Formula, Symmetry, Case, Method, Result, measured
Ta4N5, I4/m, -, DFT (r2SCAN), density 13.12 g/cm³; energy above competing phases 52 meV/atom; cohesive energy 7.47 eV/atom; states at Fermi level 0.16 per eV per atom, -
NaMnF4, C2/m, compare: structure, PBE against the same structure, energy in PBE above the lower structure in its try's report 16 meV per atom, -
rhombohedral Rh5Ca3As, R-3m, -, r2SCAN+rVV10, density 7.55 g/cm³; energy above competing phases 43 meV/atom; cohesive energy 4.89 eV/atom; states at Fermi level 0.58 per eV per atom, -
trigonal Bi2ZnMgBa, P3m1, -, DFT (r2SCAN), energy of formation -0.62 eV per atom, -
MgZr, P-6m2, -, DFT (r2SCAN), net moment 0.00 μB per atom, -
calcite-type aluminum orthoborate, -, -, DFT (PBE), theoretical least direct gap 5.95 eV, -
tetragonal Ni2La3N3, I4/mmm, -, DFT (PBE), volume 17.0 Å³ per atom, -
CdMnO3, Pnma, -, DFT (r2SCAN), net moment 0.00 μB per atom, -
hexagonal yttrium orthoferrite, P6_3/mmc, -, DFT (PBE), energy of formation -2.42 eV per atom, -
GdYB8, Cmmm, -, DFT (r2SCAN), largest atomic moment 6.99 μB; magnetisation 0.00 T; size of the spin polarisation at Fermi level 0.0 %; lead of parallel spins over the best other order -16 meV per magnetic atom, -
orthorhombic ZnSi2S5, C222, -, DFT (r2SCAN), energy of formation -0.79 eV per atom, -
tetragonal Tl4GeTe4, P-42_1c, no spin, r2SCAN+rVV10, energy of formation -0.23 eV per atom, -
monoclinic potassium dititanate, C2/m, -, r2SCAN+U, density 3.00 g/cm³; energy above competing phases 5 meV/atom, -
hexagonal TiLa3Sb5, P6_3/mcm, -, DFT (r2SCAN), volume 28.1 Å³ per atom, -
triclinic SrPb2PF11, P1, -, r2SCAN+rVV10, theoretical band gap 5.31 eV, -
Li3BiF6, P-1, "gap: HSE06, wavelength: 589, thickness: 500", "an independent-particle absorption spectrum (r2SCAN, shifted to HSE06's gap)", Abbe number 53.0, -
monoclinic FeOCl·H2O, P2_1, -, DFT (PBE), volume 16.4 Å³ per atom, -
orthorhombic V2LiOF7, Imm2, -, r2SCAN+U, volume 11.7 Å³ per atom, -
FePdF6, R-3, -, DFT (r2SCAN), theoretical band gap 0.61 eV, -
tetragonal CeSr2F8, I-42m, -, DFT (r2SCAN), energy of formation -4.09 eV per atom, -
NaVN2, R-3m, -, hybrid DFT (HSE06), theoretical band gap 0.27 eV, -
WO3, Fd-3m, -, DFT (PBE), density 5.59 g/cm³; energy above competing phases 35 meV/atom; cohesive energy 6.58 eV/atom, "WO3 (P21/c): density = 7.16 g/cm³ (specific gravity), cohesive energy = 2439.8 kJ/mol (enthalpy of atomisation at 298.15 K)"
triclinic potassium tetratungstate, P-1, -, r2SCAN+rVV10, energy of formation -2.39 eV per atom, -
Li8Mn2Pt3RuO16, P1, -, r2SCAN+U, theoretical band gap 0.84 eV, -